## rhombohedral Ge6C [R3m], neutral Ge vacancy (site 2 of 12), 42-atom cell, C-rich
r²SCAN+rVV10 results
remark: doubtful: it includes the strain energy of another functional's geometry
formation enthalpy: 2.52 eV

## Nb6Mo5Pt [C2/m], neutral Mo-on-Nb antisite (next to 7 Mo, 6 Nb and 1 Pt), 24-atom cell, from the pure elements
PET-OMAD-S (machine-learned potential) results
formation enthalpy: 0.33 eV

## orthorhombic AgNiPtO4 [Imma], neutral O vacancy (next to 1 Ag, 1 Ni and 2 Pt), 28-atom cell, from the pure elements
GGA-PBEsol results
formation enthalpy: 1.76 eV

## monoclinic Fe5Co2Ni [Pm], neutral Fe vacancy (next to 6 Fe and 2 Ni), 32-atom cell, from the pure elements
r²SCAN results
formation enthalpy: 1.77 eV

## YSb4Te7 [P-3m1], neutral Te vacancy (site 1 of 4), 36-atom cell, from the pure elements
r²SCAN+D3(BJ) results
formation enthalpy: 0.76 eV

## triclinic MgAu8Al2 [P-1], neutral Al vacancy, 33-atom cell, from the pure elements
HSE results
remark: doubtful: it includes the strain energy of another functional's geometry
formation enthalpy: 1.68 eV

## trigonal Ta2Mo [P-3m1], neutral interstitial C atom, 36-atom cell, Ta-rich
GGA-PBEsol results
formation enthalpy: -0.31 eV

## trigonal HfZr3Sb2P2 [P3m1], neutral Zr vacancy (site 1 of 3), 32-atom cell, from the pure elements
MS-PBEl results
remark: doubtful: it includes the strain energy of another functional's geometry
formation enthalpy: 3.81 eV

## ScAgSnS4 [Imma], neutral Ag-on-Sn antisite, 28-atom cell, from the pure elements
r²SCAN+D3(BJ)-ATM results
formation enthalpy: 2.75 eV

## InTaOBr4 [P1], neutral Br vacancy (site 1 of 2), 28-atom cell, from the pure elements
r²SCAN+rVV10+SOC results
formation enthalpy: 2.86 eV

## triclinic In5GaNAs5 [P1], neutral antisite Ga on the In sublattice (site 5 of 5), 24-atom cell, from the pure elements
r²SCAN+rVV10 results
formation enthalpy: -0.31 eV

## orthorhombic Hf4BN2 [Cmcm], neutral Hf vacancy (next to 2 B and 3 N), 42-atom cell, from the pure elements
r²SCAN results
formation enthalpy: 3.57 eV

## rhombohedral HfZrAsP [R3m], neutral P self-interstitial, 28-atom cell, from the pure elements
GGA-PBEsol results
formation enthalpy: 2.79 eV

## tetragonal Cd7S5Se2 [I-4m2], neutral Cd vacancy (site 1 of 4), 28-atom cell, from the pure elements
r²SCAN results
formation enthalpy: 4.25 eV

## Sr2Au2PAs [P-6m2], neutral Au vacancy (next to 3 P), 24-atom cell, from the pure elements
HSE results
remark: doubtful: it includes the strain energy of another functional's geometry
formation enthalpy: 0.72 eV

## orthorhombic Sr3GeSe4 [Pmn2_1], neutral Sr vacancy (site 1 of 2), 32-atom cell, from the pure elements
r²SCAN results
formation enthalpy: 4.99 eV

## Ba2Pt6SnGe [C2/m], neutral H interstitial, 30-atom cell, from the pure elements
r²SCAN results
formation enthalpy: 0.10 eV

## rhombohedral Ga2Al2NP3 [R3m], neutral antisite Al on the P sublattice (next to 3 Al and 1 Ga), 32-atom cell, from the pure elements
SCAN+rVV10 results
remark: doubtful: it includes the strain energy of another functional's geometry
formation enthalpy: 3.90 eV

## monoclinic ZrCl2I2 [P2/c], neutral Cl vacancy, 30-atom cell, from the pure elements
rVV10 results
formation enthalpy: 3.88 eV

## orthorhombic Ti2TaMoS8 [Imm2], neutral antisite Ta on the Ti sublattice, 24-atom cell, from the pure elements
r²SCAN+D3(BJ) results
formation enthalpy: 0.63 eV

## hexagonal Ca2Cu3Ga [P6_3/mmc], neutral Ca vacancy, 36-atom cell, from the pure elements
r²SCAN+SOC results
formation enthalpy: 1.12 eV

## tetragonal LaRu2GeP [I4mm], neutral antisite Ge on the Ru sublattice, 25-atom cell, from the pure elements
GGA-PBEsol results
formation enthalpy: 2.51 eV

## tetragonal SrMg4Ge3 [P4/mmm], neutral Mg vacancy, 32-atom cell, from the pure elements
HSE results
remark: doubtful: it includes the strain energy of another functional's geometry
formation enthalpy: 1.36 eV

## orthorhombic CaMg4Rh [Pmma], neutral antisite Mg on the Ca sublattice, 24-atom cell, from the pure elements
optB86b-vdW results
remark: doubtful: it includes the strain energy of another functional's geometry
formation enthalpy: 0.76 eV